Task: estimate the r2SCAN+rVV10 result for Ti$_{3}$Si$_{2}$ [P4/mbm, #127].
Answer: bulk modulus 155 GPa

Q: What does r²SCAN give for Sc$_{3}$UN$_{4}$ [I4/mmm, #139]?
A: The bulk modulus is 202 GPa.

Task: estimate the r2SCAN+rVV10 result for RuMo$_{7}$Se$_{16}$ [P1, #1].
Answer: bulk modulus 47 GPa

Task: estimate the r2SCAN+U result for Sr$_{7}$Cu$_{8}$MgO$_{16}$ [I$\bar{4}$m2, #119].
Answer: bulk modulus 120 GPa

Q: What does r2SCAN+rVV10 give for Hg$_{2}$CdTeSe$_{2}$ [Imm2, #44]?
A: The bulk modulus is 49 GPa.

Task: estimate the r²SCAN result for Hf14ZrWO32 [P1].
Answer: bulk modulus 214 GPa

Q: What does r2SCAN+rVV10 give for Y$_{10}$Ge$_{3}$Bi$_{3}$ [P$\bar{6}$2m, #189]?
A: The bulk modulus is 70 GPa.

Q: What does r²SCAN give for In$_{8}$TcAs$_{7}$S$_{32}$ [I$\bar{4}$, #82]?
A: The bulk modulus is 18 GPa.

Q: What does r²SCAN give for Zr$_{4}$AlSnC$_{2}$ [P$\bar{6}$m2, #187]?
A: The bulk modulus is 135 GPa.

Task: estimate the r²SCAN result for L10 NiZn.
Answer: bulk modulus 171 GPa

Task: estimate the r²SCAN result for SmMgIn [P$\bar{6}$2m, #189].
Answer: bulk modulus 56 GPa

Task: estimate the r²SCAN result for Sc$_{6}$S$_{5}$ [R$\bar{3}$m, #166].
Answer: bulk modulus 95 GPa

Q: What does r²SCAN give for V$_{2}$Mo [Fmmm, #69]?
A: The bulk modulus is 220 GPa.

Task: estimate the r²SCAN result for Na$_{2}$ZnSi$_{2}$O$_{6}$ [Fdd2, #43].
Answer: bulk modulus 62 GPa

Q: What does r2SCAN+rVV10 give for Ag$_{7}$Sn [Fm$\bar{3}$m, #225]?
A: The bulk modulus is 106 GPa.

Q: What does r²SCAN give for Ag$_{16}$Hg$_{8}$CoSi$_{7}$O$_{32}$ [P1, #1]?
A: The bulk modulus is 54 GPa.